Formula, Symmetry, System, experimental value, Functional, Remark, Calculated smallest direct gap [eV]
AlB2N3, I-4m2, -, -, HSE06, -, 5.008
BeZn2CdTe4, P-42m, -, -, GW (G0W0@r2SCAN), -, 2.524
nitrogen monosulfide, P2_1/c, at a pressure of 1.5 GPa, -, HSE06+D3, doubtful: a label or description may not fit the structure that was computed, 3.614
Cs2NaIrCl6, Fm-3m, uniaxial strain ∥ [110]: -0.8%, -, vdW-DF3-opt2, -, 1.407
dimagnesium silicate, P-3m1, (0001) in-plane biaxial strain of +3%, "unstrained Mg2SiO4 (forsterite, Pnma): band gap 7.8 eV", DD-RSH-CAM, -, 8.839
Cs2RbAlF6, Fm-3m, -, -, GW (G0W0@r2SCAN), -, 10.56
In4GaSb5, Imm2, -, "Ga0.2In0.8Sb (alloy, F-43m): band gap 0.23 eV (polycrystal, 300 K, electrical and optical)", HISS, -, 0.576
ScIn2GaN4, P3m1, -, -, LAK, -, 1.421
CdSiF6, R-3, -1% biaxial strain in the (10-10) plane, -, LDA, -, 4.997
Na2CdZnP2, P-6m2, -, -, LDA (VWN), doubtful: the gap is so narrow that the bands may be crossed or inverted, 0.082
Cs2H2FBr3, Fmm2, lattice fixed to that of Cs2H2FCl3, -, GW (G0W0@r2SCAN), -, 6.685
montroydite (mercury monoxide), Pnma, "[100], [001] shear strain component = +2.25%", -, HSE12, -, 3.457
HfSn3SSe7, P3m1, "+2.4% biaxial strain in (0001), no Poisson relaxation", -, TASK, -, 1.743
Hg3Zn4Se7, I-4m2, lattice fixed to that of Hg3Zn4S7, -, PBEsol+D3, -, 0.669
ordered AlP0.25As0.75, Amm2, at a pressure of 6 GPa, -, LAK, -, 2.058
CaMg5P4, P-3m1, "+2.4% biaxial strain in (0001), no Poisson relaxation", -, r2SCAN, -, 2.310